Calculated properties

Q: What does HSE give for the C–W complex (C_O–W_Hf) in baddeleyite-type HfO₂ (charge -1, spin 1/2, on the O site with 4 Hf at a mean 2.20 Å, about C1 symmetry, nucleus: Hf with 6 O at 2.06 to 2.24 Å and 1 C at 2.29 Å, 3.53 Å from the atom with the most spin)?
A: The spin density integrated over the atom's Voronoi cell is -0.007 electrons, the p-projected spin magnetization within the atom's PAW sphere is -0.001 electrons and the d-orbital spin population in the atom's PAW sphere is -0.005 electrons.

Q: What does HSE give for the S–Sn complex (S_Si–Sn_Si) in diamond cubic Si (Fd3̄m, No. 227) (charge +1, spin 1/2, about C3v symmetry, nucleus: Si with 4 Si at 2.36 Å, 5.85 Å from the atom with the most spin, mean of 3 alike) (remark: probably depends on the cell's size)?
A: The spin density integrated over the atom's Voronoi cell is 0.005 electrons, the l = 0 projected spin population in the atom's PAW sphere is 0.001 electrons and the p-projected spin magnetization within the atom's PAW sphere is 0.001 electrons.

Q: What does PBEsol on HSE06 geometries give for the Ti–H complex (Ti_Hf–Hᵢ) in ordered Hf₀.₅Zr₀.₅O₂ (Pc, No. 7) (polar orthorhombic phase, Hf and Zr in alternate (001) planes, charge -3, spin 1, about C1 symmetry, nucleus: Ti with 7 O at 2.18 to 2.42 Å, part of the defect and with the most spin)?
A: The spin density integrated over the atom's Voronoi cell is 1.431 electrons.

Task: estimate the r2SCAN on HSE06 geometries result for S on C's site next to a vacancy of Si in 4H-SiC (P63mc) (4H polytype, charge +1, spin 3/2, on the hexagonal site of Si and the quasi-cubic site of C, about Cs symmetry, nucleus: C with 4 Si at 1.88 to 1.89 Å, 2.91 Å from the atom with the most spin, mean of 2 alike) (remark: a state with opposed spins is lower; the ground state is unsure).
Answer: spin density integrated over the atom's Voronoi cell 0.050 electrons

Q: What does DD-PBE0 on HSE06 geometries give for the Cd–Sc complex (Cd_Ga–Sc_Ga) in hexagonal GaN (charge 0, spin 1/2, about Cs symmetry, nucleus: Sc with 4 N at 2.04 to 2.07 Å, part of the defect, 5.2 Å from the atom with the most spin)?
A: The spin density integrated over the atom's Voronoi cell is 0.006 electrons.

Q: What does HSE give for the Al–H complex (Al_Zr–Hᵢ) in monoclinic ZrO₂ (charge -1, spin 1/2, about C1 symmetry, nucleus: Zr with 7 O at 2.07 to 2.32 Å, 3.32 Å from the atom with the most spin) (remark: this charge is never the stable one)?
A: The spin density integrated over the atom's Voronoi cell is 0.075 electrons, the l = 0 projected spin population in the atom's PAW sphere is 0.004 electrons and the d-orbital spin population in the atom's PAW sphere is 0.052 electrons.